{"compound": "bare Mo(110) slab", "system": "bis(cyclopentadienyl)cobalt adsorbed, A = 1.12 nm² per cell", "method": "r2SCAN+rVV10", "remark": "crowded by its periodic images; the adsorbed molecule has a nearly broken bond", "shortest distance from the molecule's Co to the surface's Mo [Å]": 2.34, "shortest distance from the molecule's C to the surface's Mo [Å]": 2.15, "elongation of the molecule's most stretched Co-C bond on adsorption [%]": 67, "net Bader charge of the adsorbed molecule [e]": -2.08}